First-principles data

Q: What does r²SCAN give for Ba2Mg2Ga in C2/c?
A: The elastic stiffness C11 is 40.6 GPa, the elastic stiffness C12 is 15.1 GPa, the elastic stiffness C13 is 14.0 GPa, the elastic stiffness C22 is 38.1 GPa, the elastic stiffness C23 is 15.1 GPa and the elastic stiffness C33 is 40.7 GPa.

Task: estimate the HSE06 result for K4RhIr3S8 in R-3m.
Answer: calculated Eg^SOC 1.94 eV